the gas-phase oxygen transfer MoCp2 + N2O → MoOCp2 + N2 was studied in ωB97M-V//ωB97X-D3(BJ) (remark: this method missed its lab check on activation energies; spin-contaminated), where its activation enthalpy at 298 K relative to the separated reactants on the singlet surface equals -38.3 kJ/mol.
Within ωB97M-V//PBE0-D3(BJ), the gas-phase reaction NiF2 + SiH4 → NiHF + SiH3F (remark: not checked against measurements; oxidative addition wasn't searched) is found to have a one-step activation enthalpy at 298 K relative to the separated reactants of 0.6 kJ/mol, a Δ‡G (one step, 298 K, 1 bar, from separated reactants) of 35 kJ/mol, a Δ‡G (one step, 500 K, 1 bar, from separated reactants) of 59 kJ/mol and a Δ‡G (one step, 700 K, 1 bar, from separated reactants) of 83 kJ/mol.
Within PW6B95-D3(BJ)//ωB97X-D3(BJ), the gas-phase silylation Cu(acac)2 + Si2H6 → Cu(SiH3)(acac) + SiH3OC(CH3)(CHC(CH3)(O)) (acac: acetylacetonate) (remark: not checked against measurements) is found to have an activation enthalpy at 298 K relative to the separated reactants on the doublet surface of 112.7 kJ/mol.
the gas-phase reaction cyclo[C(CH(CH3)2)CH2CH2CH(CH3)CH2CH] → cyclo[C(CH(CH3)2)CHCH2CH(CH3)CHCH] + H2 was studied in optB88-vdW//PBE0-D3(BJ) (remark: the same calculation in ωB97M-V missed its lab check on main-group barriers), where its Eyring activation enthalpy at 298 K (single step) equals 220.9 kJ/mol.
Within CCSD(T)//ωB97X-D3(BJ), the gas-phase reaction Al(CH3)3 + cyclo[NHSiH2NHSiH2] → Al(NHSiH2NHSiH2CH3)(CH3)2 (second reactant: a molecular model of a silazane ring of two Si; surface modeled: silicon nitride) (remark: not checked against measurements; a structure keeps a stray imaginary mode) is found to have an activation enthalpy at 298 K relative to the separated reactants on the singlet surface of -27.2 kJ/mol.
the gas-phase reaction Zr(MeCp)2Me(OMe) → Zr(MeCp)2HMe + HCHO was studied in PBE0-D3(BJ) (remark: not checked against measurements; the saddle lies below the separated products), where its one-step enthalpy of the transition state relative to the reactants at 298 K equals 228.0 kJ/mol and its entropy change from reactants to transition state at 298 K and 1 bar, one step equals -14 J/(mol K).
Within ωB97M(2)//PBE0-D3(BJ), the gas-phase reaction Al(EtCp)(CH3)2 → AlH(CH3)2 + cyclo[C(CHCH3)CHCHCHCH] (remark: the same calculation in ωB97M-V missed its lab check on main-group barriers; the saddle lies below the separated products; a bond opens before this saddle, over an unknown barrier) is found to have an Eyring activation enthalpy at 298 K (single step) of 171.2 kJ/mol.
Within r²SCAN-D4//ωB97X-D3(BJ), the gas-phase addition MoO2Br2 + BCl3 → MoO(BCl2O)Br2Cl (remark: not checked against measurements) is found to have an activation enthalpy at 298 K relative to the separated reactants on the singlet surface of 2.8 kJ/mol.